{"compound": "α-cristobalite SiO₂(101) surface with 4.9 single silanol groups per nm²", "system": "band of the Si-O stretch of OH bonded to Si and Ta (mixed with the Si-O stretch of OH bonded to Si; one mode per cell) at the reacting site before the step Ta-O-H* + HfCl4 → Ta-O-HfCl3* + HCl (earlier: TaCl5 binds at O-H and loses Cl as HCl, then H2O replaces the grafted group's Cl with OH, releasing HCl (four times)), simulation cell of 1.6 nm²", "method": "r²SCAN+rVV10", "remark": "not checked against measurements", "out-of-plane IR intensity per cell [km/mol]": 55}